First-principles data

When HfSTe (P6_3mc, hexagonal) is calculated with LDA (remark: doubtful), the density of states within about 0.2 eV of the Fermi level is 0.363 states/eV per atom.

When W3Co3Ge2Si (P-62m, hexagonal) is calculated with r2SCAN, the density of states within about 0.2 eV of the Fermi level is 0.498 states/eV per atom, the spin polarisation near the Fermi level is -1.18 % and the largest spin moment on one atom is 1.036 μB.